Calculated properties

Q: What does PBEsol+D3(BJ) give for a neutral tellurium vacancy (Va_Te) in t-tellurium (biaxial ε_∥ = +1% on (0001), 27 atoms/cell)?
A: The calculated energy of the lowest unoccupied state relative to the highest occupied state is 0.000 eV.

Task: estimate the PBEsol0 result for N substituting for O (3-fold site) in MgV2O6 (C2/m) (16.7% N).
Answer: calculated energy of the lowest unoccupied state relative to the highest occupied state 3.178 eV, net spin magnetization integrated over the cell 1 μB and highest spin magnetic moment among all atomic sites 0.612 μB

Task: estimate the PBEsol result for As substituting for Sb (next to 1 Al and 3 Ga) in GaAlSb2 (R3m) (1 in 32).
Answer: calculated energy of the lowest unoccupied state relative to the highest occupied state 0.083 eV

Q: What does PBE0 give for a neutral carbon vacancy (Va_C) (site 1 of 2) in 2H graphite (carbon) (periodic cell with 36 atoms) (remark: doubtful: the moment doesn't fit the electron count, so bands are partly filled on this k-mesh)?
A: The calculated energy of the lowest unoccupied state relative to the highest occupied state is 0.000 eV, the net spin magnetization integrated over the cell is 0.500 μB and the highest spin magnetic moment among all atomic sites is 0.188 μB.

Q: What does PBE0 give for antimony at the zirconium position (Sb_Zr) in zirconium orthosilicate (ZrSiO4) (Imm2) (with 25% antimony and -1.5% equibiaxial strain parallel to (110) in the ordered crystal's frame)?
A: The calculated energy of the lowest unoccupied state relative to the highest occupied state is 2.764 eV, the net spin magnetization integrated over the cell is 1 μB and the highest spin magnetic moment among all atomic sites is 0.209 μB.

Task: estimate the PBE result for a neutral selenium antisite on the sulfur site (Se_S) (site 2 of 2) in Cd5S2Se4Zn (P3m1) (periodic cell with 36 atoms) (remark: doubtful).
Answer: calculated energy of the lowest unoccupied state relative to the highest occupied state 0.667 eV

Task: estimate the rev-vdW-DF2 result for HfSe6Zr2 (P-1).
Answer: calculated energy of the lowest unoccupied state relative to the highest occupied state 0.102 eV

Q: What does PBEsol give for N substituting for O in WO3 (Pm-3m) (1 in 24)?
A: The calculated energy of the lowest unoccupied state relative to the highest occupied state is 0.000 eV.

Q: What does PBE+D3(BJ) give for a neutral Se interstitial in trigonal Se (P3221) (27-atom cell)?
A: The calculated energy of the lowest unoccupied state relative to the highest occupied state is 0.083 eV.

Q: What does HSE06@PBE give for carbon at the nitrogen position (C_N) (site 4 of 8) in Ge2N4Si (Pm) (substitution level 1/16)?
A: The calculated energy of the lowest unoccupied state relative to the highest occupied state is 1.898 eV, the net spin magnetization integrated over the cell is 1 μB and the highest spin magnetic moment among all atomic sites is 0.227 μB.

Task: estimate the LDA result for a neutral aluminum interstitial (Al_i) in AlAsInP (Pm) (periodic cell with 24 atoms).
Answer: calculated energy of the lowest unoccupied state relative to the highest occupied state 0.000 eV

Q: What does PBE give for nitrogen at the sulfur position (N_S) (next to 2 Cd and 2 Zn) in Cd2SSeTeZn (Pmm2) (substitution level 1/4)?
A: The calculated energy of the lowest unoccupied state relative to the highest occupied state is 0.000 eV.